First-principles data

ferroelectric LiTaO3 (R3c, no. 161), substitutional nickel on the lithium site / DD-RSH-CAM (remark: this charge state isn't settled) / shortest Ni–O separation, defect charge +3 2.02 Å / displacement of Ni from the lattice site in charge state +3 0.10 Å / shortest Ni–O separation, defect charge +2 1.96 Å / displacement of Ni from the lattice site in charge state +2 0.21 Å / shortest Ni–O separation, defect charge +1 2.07 Å / displacement of Ni from the lattice site in charge state +1 0.19 Å